* adsorbed CH2NH on the Mo–Si-terminated t-MoSi2(110) surface (t = tetragonal): rev-vdW-DF2 (remark: this method missed its lab check on binding energies) G_ads (harmonic), 10 Pa, 200 °C -0.80 eV, G_ads (harmonic), 10 Pa, 300 °C -0.52 eV, G_ads (harmonic), 10 Pa, 400 °C -0.25 eV